* amorphous Al$_{0.8}$Sc$_{0.2}$O$_{0.83}$N$_{0.45}$: r2SCAN+rVV10 (remark: a learned potential made the glass) density 3.24 g/cm³
* amorphous Al48Zr31La21 oxide: r2SCAN+rVV10 (remark: a learned potential made the glass) mean Born charge (Al) 2.85 e, mean Born charge (La) 4.12 e, mean Born charge (O) -2.25 e, mean Born charge (Zr) 4.78 e
* amorphous Ge$_{14}$Sb$_{24}$Te$_{62}$ (at.%): r2SCAN+rVV10 (remark: a learned potential made the glass) density 5.723 g/cm³, Young's modulus 21.988 GPa, mean coordination 2.673, mean bond length 2.819 Å, formation energy 0.020 eV/atom
* amorphous Ge$_{34}$Sb$_{11}$Se$_{55}$ (at.%): r2SCAN+D3 (remark: a learned potential made the glass) formation energy -0.142 eV/atom
* amorphous (SiO$_2$)$_{0.802}$(B$_2$O$_3$)$_{0.168}$(Li$_2$O)$_{0.03}$: r2SCAN with HSE06's shift (remark: a learned potential made the glass) calculated Tauc gap 7.921 eV, refractive index at 633 nm 1.477
* amorphous (Nb$_2$O$_5$)$_{0.117}$(HfO$_2$)$_{0.134}$(TeO$_2$)$_{0.749}$: r²SCAN (remark: a learned potential made the glass) static dielectric constant 21.309
* amorphous Fe$_{80}$Si$_8$B$_{12}$ (at.%): r²SCAN (remark: a learned potential made the glass) harmonic heat capacity (100 K) 0.236 J/(g K), harmonic heat capacity (150 K) 0.335 J/(g K), harmonic heat capacity (200 K) 0.393 J/(g K), harmonic heat capacity (250 K) 0.429 J/(g K), harmonic heat capacity (300 K) 0.452 J/(g K), harmonic heat capacity (400 K) 0.477 J/(g K)
* amorphous GeO2, C on Ge's site, mean over sites: HSE (remark: this method missed its lab check; a learned potential made the glass; only 1 of 6 sites gave a value) vertical level above valence band (charge -2 to -1) 2.14 eV, vertical level below conduction band (charge -2 to -1) 3.01 eV